| Formula | Space group | Case | Functional | Remark | Result |
|---|---|---|---|---|---|
| wurtzite gallium nitride | P63mc | manganese–nitrogen defect pair (Mn_Ga–N_i), charge +1, spin 2, about Cs symmetry, nucleus: Ga with 4 N at 1.89 to 1.91 Å, 3.54 Å from the atom with the most spin | DD-PBE0 on HSE06 geometries | a state with opposed spins is lower; not HSE06's ground state | ⁶⁹Ga nuclear quadrupole coupling eQV_zz/h 36.0 MHz; ∫(ρ↑ − ρ↓) dV over the atom's Voronoi cell -0.006 electrons |
| ZrO2 + 6.25 at.% In (cation basis), orthorhombic Pbca, antipolar, with 1.56% of O sites empty to balance the dopant charge | - | in-plane cell vectors of the polar phase's (111) plane scaled by -2% biaxial strain, own orientation of lowest energy, one special quasi-random Zr30In2O63 cell | r²SCAN+rVV10 | - | average volume per cation 33.13 Å^3; in-plane film stress, averaged over the two in-plane directions (tensile > 0) -7.2 GPa |
| Ca/Zr co-substituted wurtzite AlN with cation-site fractions of 16.7% Ca and 16.7% Zr | - | (0001) layer under equibiaxial strain of 0%, one Al32Ca8Zr8N48 special quasi-random cell, domain-wall-free polarity inversion through the h-BN-like layered structure | LDA | not checked against measurements | switching barrier E_b 264.2 meV per formula unit; energy difference between the reversed and initial states at fixed dopant positions -17.5 meV per formula unit; half of the polarisation reversal 2P_s along the c-axis 110.8 μC/cm2 |
| ZnInGaO4 (indium gallium zinc oxide) | R3m | iridium dopant on a zinc site, ordered structure, +3 charge state | GGA-PBEsol | its small supercell probably lowers the symmetry | Ir–O distance to the 3 nearest O neighbors 1.87 Å; k_stretch(Ir–O) for the 3 nearest O atoms 23.0 eV/Å²; Ir–O distance (4th nearest O atom) 2.00 Å; spring constant along the line from iridium to the 4th closest oxygen atom 9.9 eV/Å²; Ir–O distance (5th nearest O atom) 2.06 Å; spring constant along the line from iridium to the 5th closest oxygen atom 8.2 eV/Å² |
| NiSi(010) (clean surface, Pnma indexing, b = shortest axis) | - | surface Ni atom (bonded to 4 Si, and to I and Ti of the adsorbate; 0.2 Å above the adsorbate-free surface's top heavy atom) beside intact adsorbed TiI4, surface concentration Γ = 0.89 nm⁻² | r²SCAN ΔSCF on r²SCAN+rVV10 geometries | its lab check passed, but had no case like this; the thin slab distorts; the surface is metastable, as it has a lower form; partly dissociated, with a bond stretched by over 18%; at best metastable, as a reacted form is lower | XPS chemical shift of Ni 2p3/2 from the substrate component -0.63 eV; Ni 2p3/2 XPS shift due to initial-state effects, measured from the substrate's own peak -0.55 eV; final-state (screening) contribution to the Ni 2p3/2 binding energy shift from the substrate line -0.08 eV |
| 5-coordinated surface site of GaF3 (01-12) | - | reaction Ga(N2H4)* + 3 F* → Ga vacancy + GaF3(N2H4)(g) at a top Ga atom (originally bonded to 5 F), 2.01 nm² supercell | r²SCAN+rVV10 | not checked against measurements | energy required for desorption of the etch product 5.59 eV |
| monoclinic HfO2(001) after fluorination, with 7.6 F atoms/nm² in bridge sites | - | C atom (bonded to 3 C and Ru; one of 2 alike) of intact adsorbed Ru(EtCp)2, surface concentration Γ = 0.95 nm⁻² | PBEsol ΔSCF on r²SCAN+rVV10 geometries | not checked against measurements; one of several forms of this termination; the surface is metastable, as it has a lower form | core-level C 1s binding-energy shift (relative to C bonded to 3 C and Ru in gaseous Ru(EtCp)2) -0.01 eV |
| substitutional Cd on the B site next to V_N in suspended monolayer h-BN | - | - | HSE | such values missed their lab check | (+1/0) defect level above the top of the valence band -0.31 eV; position of the +1/0 defect transition level relative to E_vac -6.88 eV; acceptor ionization energy (0/−1) 4.71 eV; position of the 0/-1 defect transition level relative to E_vac -1.85 eV |
| clean (110) surface of tantalum | - | Cl atom (bonded to 3 Ta of the surface) of the adsorbed product of the step WCl5 → WCl4* + Cl*, surface concentration Γ = 0.81 nm⁻² | r²SCAN ΔSCF on r²SCAN+rVV10 geometries | not checked against measurements; the product may have lower forms | Cl 2p3/2 BE shift (after adding the work function of the surface without adsorbates, reference: Cl attached to H in HCl vapor) -2.69 eV; Cl 2p3/2 BE shift, initial-state part (adsorbate-free surface WF added, reference: Cl bonded to H in gas-phase HCl) 1.57 eV; Cl 2p3/2 BE shift due to final-state effects, referenced to Cl bound to H in HCl vapor (WF of the adsorbate-free surface added to the BE) -4.26 eV |
| hydrogenated amorphous silicon, with 10% H (modelled as H12Si108) | - | reaction Si-Si + HCl → Si-Cl + H-Si of one molecule with one Si-Si bond, at one 2.29 Å bond picked as typical, with the attacked Si bonded to 1 H and 3 Si, and the leaving Si to 4 Si at angles of 103°, 113° and 123° to the bond, in the product | r²SCAN+rVV10 | a learned potential made the glass; other bonds change too; the attacked bond doesn't fully break | Bader atomic charge Q of the attacked silicon centre 0.76 e; QTAIM charge of the leaving Si atom -0.09 e; Bader charge q of the Cl from the incoming molecule -0.72 e; q_Bader(transferred H) -0.74 e |
| Na/F co-doped BaZrO3 perovskite (1 Na replacing Ba and 1 F replacing O per 8 f.u.) | - | lowest-energy ordering among those sampled, stress-free cell, SG Amm2 | HSE06 on r²SCAN+rVV10 geometries | not checked against measurements | calculated energy gap 4.81 eV |
| a-InGaZnO (In:Ga:Zn = 3:2:1) | - | O atom (bonded to 3 In; to 2 In and 1 Ga without the defect; 2.26 Å from the defect) at interstitial H (charge -1; as H on metal; nearest metals Ga at 1.5 Å, In at 2.3 Å, Ga at 3.4 Å, Ga at 3.7 Å and Zn at 3.8 Å) | r²SCAN | not checked against measurements; a learned potential made the glass; usually not the lowest form at this charge; includes a lasting rearrangement of the glass; without the cell's charged background, about 0.2 eV higher per unit of positive charge; with the core hole its sign may differ | initial-state ΔBE(O 1s) vs. the O mean in the defect-free film -0.54 eV; ΔE_B(O 1s, initial state) with respect to the same site in the defect-free cell -0.57 eV |
| precursor complex in the gas-phase ligand metathesis of RuF5 with TiCl4 giving RuClF4 and TiCl3F | - | quartet spin state | ωB97X-D3(BJ) | - | entropy relative to the separated reactants at 298 K and 1 bar -136.0 J/(mol K); Hirshfeld charge of the first reactant fragment 0.03 e; summed atomic spin populations Σρ_spin of the reactant 1 fragment 3.00 |
| Si dangling bond (backed by two C and one N) with added SH near the interface of nitrided SiO2 on 4H-SiC(11-20) | - | d = 0.7 Å into 4H-SiC from interface 1 | HSE | one site in one model; shallow levels aren't counted; a lower structure may be missing; its depth differs with its charge | equilibrium defect charge for any Fermi-level position in the band gap of 4H-SiC 0.00 e |
| GaAs (F-43m) with Tl on 6.25% of the Ga sites (1.4×10²¹ cm⁻³) | - | periodic array of neutral dopants, at the undoped r2SCAN lattice, no spin-orbit coupling | TASK on r²SCAN geometries | not checked against measurements | doping-induced valence band edge shift (aligned at the host cores) 0.072 eV; remaining spectral weight at the top of the valence band 96 %; VBM weight on Tl 2.8 %; energy shift of the bottom of the conduction band on doping, with the cores of the host atoms lined up -0.035 eV; remaining spectral weight at the bottom of the conduction band 99 %; Tl contribution to the conduction band minimum 5.9 % |
| VAl3 (vanadium trialuminide) | I4/mmm | D0₂₂, shear (010)/[100], all other stress components relaxed | r²SCAN | - | length of the most stretched Al–Al bond at 0% shear strain 2.646 Å; length of the most stretched Al–Al bond at 1.4% shear strain 2.665 Å; length of the most stretched Al–Al bond at 3.5% shear strain 2.695 Å; length of the most stretched Al–Al bond at 7% shear strain 2.749 Å; length of the most stretched Al–Al bond at 10.5% shear strain 2.808 Å; length of the most stretched Al–Al bond at 14% shear strain 2.871 Å |
| dissociation of adsorbed HCOOH into adsorbed COOH and H on O-precovered Ru(10-15) (8.9 O atoms per nm²) | - | supercell area of 1.35 nm² | rev-vdW-DF2 | the layer rearranges into a higher form than its reference, and a lower one may exist; the search may have missed a lower arrangement of the layer | TS C···H distance (bond cleavage) 1.40 Å; magnitude of the TS imaginary frequency with the slab atoms held fixed 263 cm^-1; net adsorbate charge at the transition state from Bader analysis -0.15 e; ZPE correction to E_a,fwd -0.15 eV |
| a-In-Ga-O (cation ratio In:Ga = 1:5) | - | O atom (bonded to 3 Ga; 3.43 Å from the defect) at an O vacancy with one H 4.1 Å away (charge +1; as H on metal; the missing O was bonded to 3 Ga; the metals nearest to the vacant site are Ga at 2.2 Å, Ga at 2.6 Å, Ga at 2.9 Å, Ga at 3.1 Å and Ga at 3.1 Å) | LAK on r²SCAN geometries | such values missed their lab check; a learned potential made the glass | NQCC C_Q for ¹⁷O 5.25 MHz |
| MoF6_ad on the Si termination of tetragonal MoSi2(112) already bearing F adatoms at an areal density of 14.5 nm⁻² | - | supercell area of 1.24 nm² | optB88-vdW//rev-vdW-DF2 | the same calculation in rev-vdW-DF2 missed its lab check on clean surfaces; the surface itself rearranges; the layer rearranges into a lower form than its reference; it may split as it lands; the layer has a lower arrangement that the search missed; may include a further rebuilding of the surface | adsorption energy E_ads (negative = bound) -0.80 eV |
| hafnon (hafnium silicate) | - | tin dopant on a hafnium site, total magnetization (μB): 0 for q = 0, 1 for q = -1 | HISS | one charge is never the lowest (negative U); such values missed their lab check | lattice relaxation energy in charge state 0, starting from the relaxed structure of charge state -1 1.54 eV; Huang–Rhys factor on the q = 0 potential energy surface, starting from the q = -1 structure 28; ħΩ (charge 0, 0/-1 configuration coordinate) 51 meV; lattice relaxation energy in charge state -1, starting from the relaxed structure of charge state 0 1.58 eV; Huang–Rhys factor on the q = -1 potential energy surface, starting from the q = 0 structure 30; ħΩ (charge -1, 0/-1 configuration coordinate) 48 meV |
| 4H-silicon carbide | - | tantalum dopant on a carbon site, 4H polytype, C k site, charge state +2, 1 unpaired electron, Ta relaxed off-site | r²SCAN | - | d(Ta–C) for the nearest C atom among the neighbours of Ta and of its original site 2.31 Å; k_stretch(Ta–C) for the C closest to Ta among those adjacent to it or to its initial site 8.1 eV/Å²; tantalum–silicon separation (2 closest Si atoms neighbouring Ta or its initial position) 2.33 Å; k_stretch(Ta–Si) for the 2 nearest Si neighbouring Ta or its starting site 17.0 eV/Å²; interatomic distance from Ta to its 3rd nearest Si among the neighbours of Ta and of its original site 2.38 Å; radial force constant for the 3rd shortest Ta–Si contact (counting Si atoms neighbouring Ta or its unrelaxed site) 11.9 eV/Å² |
| TaSi2 | P6222 | interstitial C, most stable site, C next to 2 Si and 1 Ta, C taken from diamond | RPBE on rescaled r²SCAN geometries | not checked against measurements | E_sol (no ZPE) 3.27 eV |
| gaseous Cd2Br4, the dimer of CdBr2 | - | from the P63mc crystal, 2 f.u. per primitive cell | rev-vdW-DF2 | - | total dipole moment μ_tot 0.00 D; harmonic wavenumber of the lowest-frequency vibrational mode 12 cm^-1 |
| clean GaAs(110) surface after uptake of 1.5 F atoms/nm² | - | 1.35 nm² supercell | rev-vdW-DF2//r²SCAN+rVV10 | a rebuilt layer, which a real surface needn't reach; r2SCAN+rVV10 missed its lab check on level shifts | E_vac(modified) − E_vac(unmodified), each relative to the potential deep in the slab 0.27 eV |
| a regular As-As bond with added H near the interface of Al2O3 on As-terminated In0.5Ga0.5As(001) | - | 1.2 Å into the In0.5Ga0.5As from interface 2, the lower As-terminated (001) face of In0.5Ga0.5As against Al2O3 | HSE | one site in one model; the passivant doesn't stay bonded at the defect; this method missed its lab check | isotropic part of the 75As hyperfine tensor at the atom with the largest spin, charge state +2 52.3 MHz |
| Rh (rhodium) | Fm-3m | N adatom on the (111) surface, step-bound N* with 2 Rh of the edge row in its first shell, 1 N* per 8.0 Å of close-packed B step (triangular microfacet), unreconstructed vicinal (332), 12.3 Å terraces | GGA-PBEsol | not checked against measurements; on a coarse k-mesh; may be a saddle | relative energy (lowest-energy step site set to zero) 0.14 eV |
| carbon grain-boundary diffusion along the CSL Σ5 (210)[001] symmetric tilt boundary in face-centred cubic silver | - | - | GGA-PBEsol | the same calculation in r2SCAN missed its lab check | solute segregation energy from the preferred site in bulk silver (negative for binding) -0.44 eV |
| the reaction SiFCH3* → SiCH3* + F* on Co/Si-terminated CoSi2(110) | - | - | harmonic transition-state theory on RPBE//rev-vdW-DF2 | - | log10 k_fwd (s⁻¹) at 200 °C 5.8; log10 k_fwd (s⁻¹) at 300 °C 6.9; log10 k_fwd (s⁻¹) at 400 °C 7.8; 300 °C reverse rate constant per site at unit coverages, log10(k/s⁻¹) 4.5 |
| Si-segregated Cu(001)/TiN(001) coincidence interface | - | solute coverage 1 atom per 0.83 nm², 13:9 coincidence cell, 33.7° rotation, TiN strained 1.5% and 1.5% | GGA-PBEsol | the same calculation in r2SCAN missed its lab check; an idealized interface, with no sites tried inside the TiN | Rice-Wang embrittlement energy per solute atom, signed negative for embrittlers and positive for cohesion enhancers, solute ending up on the TiN fracture surface 1.46 eV |
| gas-phase abstraction ScCp2Cl + CH3 → ScCp2 + CH3Cl | - | - | ωB97M-V//ωB97X-D3(BJ) | this method missed its lab check on transition metals' reaction enthalpies | ΔH_r(T = 298 K) 125.6 kJ mol⁻¹; reaction free energy ΔG at 100 °C and 1 bar 122.7 kJ mol⁻¹; reaction free energy ΔG at 200 °C and 1 bar 123.0 kJ mol⁻¹; reaction free energy ΔG at 300 °C and 1 bar 123.6 kJ mol⁻¹; reaction free energy ΔG at 400 °C and 1 bar 124.4 kJ mol⁻¹ |
| fcc Cu symmetric tilt Σ5 (310)/[001] GB with Fe solute | - | Γ = 1/0.81 atoms/nm² | GGA-PBEsol | only its sign in r2SCAN was checked against measurements | Rice-Wang change in cleavage work per impurity atom (negative when embrittling), impurity left in place on cleavage 0.50 eV |
| α-quartz SiO2(0001) slab with a geminal hydroxyl coverage of 9.7 OH/nm² | - | ordered monolayer of the silanetriol C6H3F5O3Si (O-H* + R-Si(OH)3 → O-Si(OH)2R* + H2O, R = pentafluorophenyl), molecular coverage 2.44 nm⁻², 1 per periodic cell | BEEF-vdW on rev-vdW-DF2 geometries | this kind of calculation missed its lab check; such changes were mostly too negative; the silanes aren't cross-linked | change in work function after coating, taken as the vacuum-level step with band bending neglected 0.11 eV |